monoclinic ZrO2 (space group P21/c), Sr on Zr's site next to Ta on Zr's site, charge 0, spin 1/2, about C1 symmetry, nucleus: Zr with 7 O at 2.03 to 2.47 Å, 2.04 Å from the atom with the most spin; r2SCAN on HSE06 geometries (remark: this charge is never the stable one; the isotropic part lacks core polarization; in a test radical the isotropic part was over 25% off the all-electron value); axial ⁹¹Zr hyperfine coupling b (A∥ = a + 2b): 0.70 MHz